| Crystal | Space group | System | Functional | Remark | Result |
|---|---|---|---|---|---|
| TiGe | F$\bar{4}$3m | - | HSEsol | doubtful: the step to a band edge, which was taken from another method's bands, may not hold here | calculated band gap 0.7 eV |
| A15 Mo$_{3}$Ga | Pm$\bar{3}$n | +1.5% uniaxial strain along [001] | DFT-PBEsol | - | DOS near E$_{F}$ (about ±0.2 eV) 0.458 states/eV per atom |
| SrAg$_{4}$CTe | R3m | - | PW91 | doubtful: it includes the strain energy of another functional's geometry | formation enthalpy 0.3 eV atom⁻¹ |
| CuPt-ordered Ga$_{0.5}$Al$_{0.5}$As | - | - | PET-OMat-S (machine-learned potential) | - | Debye temperature (elastic) 348.5 K |
| ordered PbS$_{0.5}$Se$_{0.5}$ | R$\bar{3}$m | - | DFT-PBE | - | cell length a 4.321 Å; c-axis length 21.17 Å; mass density 7.644 g/cm3; nearest-neighbor distance averaged over all atoms 3.037 Å; minimum first-shell distance around Pb 3.017 Å; d$_{max}$ from Pb to its first coordination shell 3.095 Å |
| ordered Ta$_{0.5}$Nb$_{0.5}$N | Ama2 | -0.8% biaxial strain in the (100) plane | DFT-PBE | - | cell length a 5.799 Å; unit-cell parameter b 5.864 Å; c-axis length 10.16 Å; mass density 11.61 g/cm3; nearest-neighbor distance averaged over all atoms 2.222 Å; minimum first-shell distance around Ta 2.217 Å |
| ZrGeO4 | P4/nbm | - | DFT-PBEsol | - | lowest optical-branch frequency at the BZ center (negative for an imaginary mode) 140.2 cm^-1; mean high-frequency relative permittivity 5.100; long-wavelength index of refraction (isotropic average) 2.258; refractive index difference n$_{e}$ − n$_{o}$ 0.007 |
| Ta$_{2}$NbGe$_{3}$Si$_{3}$ | C2 | - | MS2 | - | DOS near E$_{F}$ (about ±0.2 eV) 0.363 states/eV per atom |
| BaMgSi | P4/nmm | - | WC | - | DOS near E$_{F}$ (about ±0.2 eV) 0.126 states/eV per atom |
| GaBNAs | P$\bar{6}$m2 | - | PBE+D3(BJ) | - | calculated band gap 0.6 eV |
| YScAlN3 | P3m1 | - | DFT-r2SCAN | - | atomic volume 11 A^3/atom |
| SrPb3 | Pm-3m | - | DFT-PBEsol | - | DOS near E$_{F}$ (about ±0.2 eV) 0.338 states/eV per atom |